Simulation summary

- zinc-blende SiGe (space group F-43m), P on Si's site next to a vacancy of Si, an ordered alloy, charge 0, spin 1/2, about C1 symmetry, nucleus: Si with 4 Ge at 2.40 to 2.49 Å, 5.81 Å from the atom with the most spin: DD-PBE0 on HSE06 geometries (remark: the ground state is unsure) net spin on the atom (in its Voronoi cell) 0.038 electrons
- 4H-carborundum (space group P6₃mc, hexagonal), W(Si), 4H polytype, charge +1, spin 1/2, on the quasi-cubic site of Si, about Cs symmetry, nucleus: W with 4 C at 1.98 to 2.01 Å, part of the defect and with the most spin: r2SCAN on HSE06 geometries net spin on the atom (in its Voronoi cell) 0.684 electrons
- monoclinic hafnium dioxide, v(O)-F(O) associate, charge -2, spin 1/2, on the O site with 4 Hf at a mean 2.20 Å and the O site with 3 Hf at a mean 2.08 Å, about C1 symmetry, nucleus: Hf with 6 O at 2.06 to 2.32 Å, with the most spin: r2SCAN on HSE06 geometries net spin on the atom (in its Voronoi cell) 0.217 electrons
- diamond cubic elemental silicon, Ni(Si), charge -1, spin 1/2, about Cs symmetry, nucleus: Si with 4 Si at 2.35 to 2.36 Å, 3.85 Å from the atom with the most spin, mean of 2 alike: r2SCAN on HSE06 geometries (remark: not the lowest state that a search found; the ground state is unsure) net spin on the atom (in its Voronoi cell) 0.036 electrons
- β-trisilicon tetranitride, Si(N), charge 0, spin 1/2, on the N site with 3 Si at a mean 1.73 Å, about C3h symmetry, nucleus: Si with 3 N at 1.72 to 1.73 Å and 1 Si at 2.12 Å, 2.12 Å from the atom with the most spin, mean of 3 alike: r2SCAN on HSE06 geometries (remark: this charge is never the stable one) net spin on the atom (in its Voronoi cell) 0.025 electrons
- zincblende gallium(III) arsenide (space group F4̄3m, cubic), v(Ga)-v(As) associate, charge +1, spin 1/2, about Cs symmetry, nucleus: Ga with 4 As at 2.41 to 2.51 Å, 4.6 Å from the atom with the most spin, mean of 2 alike: PBEsol on HSE06 geometries (remark: sensitive to the k-mesh) net spin on the atom (in its Voronoi cell) 0.001 electrons
- alpha-quartz silicon dioxide (space group P3₂21, trigonal), F(O)-Al(Si) associate, charge +1, spin 1/2, about C1 symmetry, nucleus: Si with 4 O at 1.60 to 1.63 Å, 3.65 Å from the atom with the most spin: HSE06 hybrid DFT (remark: HSE06, which gave the structure, may spread the hole too far) net spin on the atom (in its Voronoi cell) -0.005 electrons, net s spin on the atom (in its PAW sphere) -0.002 electrons, net p spin on the atom (in its PAW sphere) -0.004 electrons, net d spin on the atom (in its PAW sphere) -0.001 electrons
- wurtzite GaN (space group P63mc), interstitial N next to interstitial N, charge +1, spin 1/2, about C1 symmetry, nucleus: Ga with 4 N at 1.85 to 2.01 Å and 2 Ga at 2.72 to 2.73 Å, 1.85 Å from the atom with the most spin: DD-PBE0 on HSE06 geometries net spin on the atom (in its Voronoi cell) 0.008 electrons
- monoclinic ZrO2 (space group P21/c), interstitial F next to interstitial H, charge -1, spin 1/2, about C1 symmetry, nucleus: Zr with 7 O at 2.05 to 2.28 Å, 5.74 Å from the atom with the most spin: HSE06 hybrid DFT (remark: this charge is never the stable one) net spin on the atom (in its Voronoi cell) 0.005 electrons, net s spin on the atom (in its PAW sphere) 0.001 electrons, net d spin on the atom (in its PAW sphere) 0.004 electrons
- disilicon dinitride oxide (space group Cmc2₁, orthorhombic), v(N)-F(O) associate, charge -1, spin 1/2, about C1 symmetry, nucleus: Si with 1 O at 1.64 Å, 2 N at 1.74 to 1.76 Å and 1 Si at 2.52 Å, 3.6 Å from the atom with the most spin: HSE06 hybrid DFT net spin on the atom (in its Voronoi cell) 0.092 electrons, net s spin on the atom (in its PAW sphere) 0.027 electrons, net p spin on the atom (in its PAW sphere) 0.031 electrons, net d spin on the atom (in its PAW sphere) 0.003 electrons
- ordered Hf₀.₅Zr₀.₅O₂ (space group Pc, monoclinic), Hᵢ-F(O) associate, polar orthorhombic phase, Hf and Zr in alternate (001) planes, charge +1, spin 1/2, on the O site with 1 Hf and 2 Zr at a mean 2.11 Å, about C1 symmetry, nucleus: Zr with 7 O at 2.07 to 2.21 Å, 3.34 Å from the atom with the most spin: PBEsol on HSE06 geometries (remark: this charge is never the stable one) net spin on the atom (in its Voronoi cell) 0.108 electrons
- α-Al2O3 (space group R-3c), F on O's site next to a vacancy of Al, charge 0, spin 1, about C1 symmetry, nucleus: F with 3 Al at 1.85 to 2.06 Å, part of the defect, 3.1 Å from the atom with the most spin: PBEsol on HSE06 geometries net spin on the atom (in its Voronoi cell) 0.002 electrons
- rutile TiO2 (space group P42/mnm), Cu on Ti's site, charge -2, spin 1/2, about C2h symmetry, nucleus: Ti with 6 O at 1.85 to 2.12 Å, 3.44 Å from the atom with the most spin, mean of 2 alike: DD-PBE0 on HSE06 geometries net spin on the atom (in its Voronoi cell) 0.010 electrons